Computed values

monoclinic HfO$_2$ in P2$_1$/c, Hf-site In next to Hf-site In ($\mathrm{In_{Hf}}$–$\mathrm{In_{Hf}}$), charge 0; DFT-r2SCAN; Bader charge of O (one atom 3.9 Å from the defect's centre): -1.34 e; Bader charge of Hf (one atom 4.2 Å from the defect's centre): 2.65 e; Bader charge of Hf (mean over 2 atoms 4.5 Å from the defect's centre): 2.65 e; Bader charge of O (one atom 5.4 Å from the defect's centre): -1.34 e; Bader charge of O (one atom 5.7 Å from the defect's centre): -1.30 e
hydroxyl-covered monoclinic ZrO$_2$($\bar{1}$11) with a bridging OH density of 4.5 × 10¹⁴ cm⁻², surface O atom (bonded to H and Zr, and to Si of the adsorbate; 0.1 Å above the adsorbate-free surface's top heavy atom) beside intact adsorbed SiH2I2, coverage 0.75 per nm²; r2SCAN on r2SCAN+rVV10 geometries (remark: at best metastable, as a reacted form is lower; a bond of the surface opens); Bader charge of O (ground state): -1.45 e; Bader charge of O (with the core hole, counting its charge): -0.91 e